Simulation summary

At the r2SCAN meta-GGA level, a Zn dopant on a Ge site (7-fold site) in rhombohedral Y₂PtAl₆Ge₄ [R-3m, rhombohedral] (1 of 16 replaced) shows a ΔE_sub of 0.93 eV.

According to r2SCAN+D3(BJ), As substituting for S (site 3 of 3) in La3AgSnS7 [P63] (1 in 28) (remark: doubtful: it includes the strain energy of another functional's geometry) has a ΔE_sub of 2.86 eV.